DFT results

## intermediate of the GeH(SiH3)2-OH + F⁻ reaction (Ge–O cleavage, aqueous, SiGe cluster model), 3 further explicit waters, etchant at 1 mol/L, associative path; at this point: adduct
ωB97M-V/SMD//B3LYP-D4 results
Wiberg bond order between the central Ge and the leaving O: 0.58
intrinsic atomic orbital (IAO) charge on the Ge center: 0.50 e
IAO charge q(O) of the leaving atom: -0.90 e
Wiberg bond index (WBI) for the new Ge-F bond: 0.17

## the second intermediate in the aqueous cleavage of the Ge-O bond of Ge(OH)3-OGe(OH)3 (a cluster model of GeO2) by HF, 2 further explicit waters, etchant at 1 mol/L, associative path; at this point: adduct
ωB97M-V/SMD//B3LYP-D4 results
Wiberg bond order between the central Ge and the leaving O: 0.39
intrinsic atomic orbital (IAO) charge on the Ge center: 1.79 e
IAO charge q(O) of the leaving atom: -0.80 e
Wiberg bond index (WBI) for the new Ge-F bond: 0.52

## Int2 (Ge(OH)-OGeOH + H3PO4, Ge–O cleavage, GeO cluster model, aq.), 3 further explicit waters, etchant at 1 mol/L, associative path; at this point: adduct
ωB97M-V/SMD//B3LYP-D4 results
Wiberg bond order between the central Ge and the leaving O: 0.51
intrinsic atomic orbital (IAO) charge on the Ge center: 0.90 e
IAO charge q(O) of the leaving atom: -0.76 e

## third transition state in the aqueous cleavage of the Ge-O bond of Ge(GeH3)(OH)2-OGeH3 (a cluster model of germanium's native oxide) by HF with H3O⁺, 3 further explicit waters, etchant at 1 mol/L, its parts already together, associative path; at this point: Ge-O breaks
ωB97M-V/SMD//B3LYP-D4 results
Wiberg bond order between the central Ge and the leaving O: 0.05
intrinsic atomic orbital (IAO) charge on the Ge center: 1.39 e
IAO charge q(O) of the leaving atom: -0.87 e

## first transition state in the aqueous cleavage of the Ge-O bond of Ge(OH)3-OSiH3 (a cluster model of SiGe's oxide) by acid hydrolysis with H3O⁺, 6 further explicit waters, etchant at 1 mol/L, associative path; at this point: Ge-O forms
ωB97M-V/SMD//B3LYP-D4 results
Wiberg bond order between the central Ge and the leaving O: 0.71
intrinsic atomic orbital (IAO) charge on the Ge center: 1.77 e
IAO charge q(O) of the leaving atom: -0.97 e
Wiberg bond index (WBI) for the incipient Ge–O bond: 0.08

## fourth transition state in the aqueous cleavage of the Ge-O bond of Ge(OH)3-OGe(OH)3 (a cluster model of GeO2) by acid hydrolysis with H3O⁺, 6 further explicit waters, etchant at 1 mol/L, associative path; at this point: Ge-O breaks
ωB97M-V/SMD//B3LYP-D4 results
Wiberg bond order between the central Ge and the leaving O: 0.17
intrinsic atomic orbital (IAO) charge on the Ge center: 1.76 e
IAO charge q(O) of the leaving atom: -0.82 e

## third saddle point along the neutral hydrolysis path of the Ge-O bond of Ge(OH)-OGeOH (cluster model for GeO) in water, 3 further explicit waters, in pure water, associative path; at this point: Ge-O forms and Ge-O breaks
ωB97M-V/SMD//B3LYP-D4 results
Wiberg bond order between the central Ge and the leaving O: 0.35
intrinsic atomic orbital (IAO) charge on the Ge center: 0.85 e
IAO charge q(O) of the leaving atom: -0.77 e
Wiberg bond index (WBI) for the incipient Ge–O bond: 0.08

## the intermediate in the aqueous cleavage of the Ge-O bond of Ge(OH)3-OSiH3 (a cluster model of SiGe's oxide) by acid hydrolysis with H3O⁺, no further explicit waters, etchant at 1 mol/L, associative path; at this point: adduct
ωB97M-V/SMD//B3LYP-D4 results
Wiberg bond order between the central Ge and the leaving O: 0.37
intrinsic atomic orbital (IAO) charge on the Ge center: 1.78 e
IAO charge q(O) of the leaving atom: -0.80 e